Computed values

1. H-terminated Ge(100)-(2×1) (one H per dimer atom), surface Ge atom (bonded to 3 Ge, and to Hf of the adsorbate; 0.2 Å above the adsorbate-free surface's top heavy atom) beside the adsorbed product of the step Ge-H* + Hf(NEtMe)4 → Ge-Hf(NEtMe)3* + HNEtMe, coverage 0.78 per nm²: r²SCAN on r²SCAN+rVV10 geometries (remark: the product may have lower forms) ground-state QTAIM charge of Ge -0.33 e, Bader charge on core-ionised Ge, counting the hole's positive charge -0.57 e